V/N co-substituted rutile TiO2 (1 Ti-site V and 1 O-site N per 16 f.u.), lowest arrangement found, stress-free, space group Cm, the ideal rutile cell's axes a ≤ b, single domain at 0 K and fixed strain / DFT (PBEsol) (remark: the same calculation in r2SCAN+rVV10 missed its lab check; the cell is polar, so this may be a frozen ferroelectric's response; undoped rutile TiO2 comes out much too soft) / min. principal dielectric constant (static) 169 / median eigenvalue of the static permittivity tensor εs 215 / static dielectric constant κ along the highest-permittivity principal axis 317
rock-salt MgO with 8 Cd for Mg in 16 formula units, one quasi-random cell, stress-free, space group P1, pseudocubic axes a ≤ b ≤ c, single domain at 0 K and fixed strain / DFT-LDA (remark: the same calculation in r2SCAN+rVV10 missed its lab check; the gap is narrow, which makes responses unsure; r2SCAN+rVV10 misses the rise in permittivity seen in real (Be,Mg)O films) / min. principal dielectric constant (static) 19.1 / median eigenvalue of the static permittivity tensor εs 21.6 / static dielectric constant κ along the highest-permittivity principal axis 25.2